Simulation summary

formula, space group, system, method, remark, result
"N-adsorbed Cu(110) (θ = 16.7 N/nm², initially adsorbate-free surface)", -, "reaction NH3(g) → N(surface) + 3/2 H2(g), 0.72 nm² supercell", rev-vdW-DF2//r2SCAN+rVV10, "r2SCAN+rVV10 missed its lab check; a rebuilt layer, which a real surface needn't reach; the slab may be too thin", average reaction energy from zero to this coverage 1.74 eV
gas-phase dissociative electron attachment e⁻ + Rh(acac)(chd) → Rh(chd)⁻ + acac, -, "acac: acetylacetonato, chd: 1,3-cyclohexadiene", ωB97M-V//ωB97X-D3(BJ), not checked against measurements, 0 K thermochemical limit for the reaction 4.12 eV
"MoBr₄/BH₃ process for Mo, MoBr₄(g) + 2 BH₃(g) → Mo(s) + 2 BHBr₂(g) + 2 H₂(g)", -, -, ωB97M(2) with measured sublimation enthalpies, the same calculation in ωB97M-V missed its lab check, "change in enthalpy on reaction, ΔH, at 298 K -2.79 eV"
TaOCl⁻ formation by electron attachment to gas-phase TaOCl₂ with loss of a neutral chlorine atom, -, -, CCSD(T)//ωB97X-D3(BJ), not checked against measurements, 0 K thermochemical limit for the reaction 3.30 eV
Ru(cyclo[CCHCHCHCHCH])(chd) adsorbed on Ru(10-15), -, "chd: 1,3-cyclohexadiene", RPBE//rev-vdW-DF2, the same calculation in rev-vdW-DF2 missed its lab check, "E_f [reference phases: Ru(s), CH₄(g), H₂(g)] 12.93 eV"
W, Pm-3n, neutral W vacancy, RPBE on r2SCAN geometries, not checked against measurements, energy of formation 3.47 eV
amorphous InGaZnO₄ (a-InGaZnO₄), -, "O atom (bonded to 2 In, 1 Ga and 1 Zn; to 1 In, 1 Ga and 1 Zn without the defect; 3.64 Å from the defect) at an O vacancy holding one H (charge -1; as H on metal; the missing O was bonded to 1 In, 1 Ga and 2 Zn; nearest metals Ga at 1.7 Å, Zn at 2.0 Å, Zn at 2.4 Å, In at 3.1 Å and Ga at 3.2 Å)", r2SCAN, "such values missed their lab check; a learned potential made the glass; it may ionize in a larger cell; metals trap two of the electrons, and in HSE06 such forms are almost never as stable as charge +1", ¹⁷O quadrupole coupling constant (C_Q) 2.90 MHz; asymmetry parameter η of the electric field gradient tensor 0.81
"single Ru adatom on θ-TaN(0001), with a full layer of NH in the places of the next N", -, -, rev-vdW-DF2, "the same calculation in r2SCAN+rVV10 missed its lab check on barriers; the adatom is metastable, as it's lower once it enters or rearranges the surface; it may sink or react before it hops; it has partly or wholly broken a bond of the surface; an idealized termination", lowest hopping diffusion barrier 0.985 eV
rutile TiO₂, "P4₂/mnm, tetragonal", "copper-for-titanium substitution, charge 0, spin 3/2, about C1 symmetry, nucleus: O with 2 Ti at 1.88 to 1.93 Å and 1 Cu at 1.99 Å, 1.99 Å from the atom with the most spin, mean of 3 alike", HSE06, "a lower, rearranged state exists", principal component of A(¹⁷O) with the smallest absolute value -9.11 MHz; intermediate-magnitude principal value of the ¹⁷O hyperfine tensor -9.73 MHz; largest-magnitude principal value of the ¹⁷O hyperfine tensor -34.3 MHz; A_iso^core(¹⁷O) 6.96 MHz
cubic InP, "F4̄3m, cubic", "bismuth-for-indium substitution, charge state q = 0", HSE06, "from a small supercell, whose images affect the defect strongly", onsite force constant Φii of the bismuth atom along any direction 9.0 eV/Å²
wurtzite AlN with 8.33% Lu on the cation sublattice, -, "(0001)-oriented film at -2% biaxial strain, single Al₄₄Lu₄N₄₈ special quasirandom structure, lowest unconstrained polarization-switching path found for 48 formula units", r2SCAN+rVV10, -, VTS per cation 21.55 Å³; c/a ratio at the saddle point 1.681; calculated energy gap (at the transition state) 4.1 eV
exit-channel complex of the protolysis Al(CH₃)₂Cl(g) + HI(g) → Al(CH₃)₂I(g) + HCl(g), -, spin multiplicity 1, r2SCAN-D4//ωB97X-D3(BJ), not checked against measurements, ΔH(298 K) relative to separated reactants -14.8 kJ/mol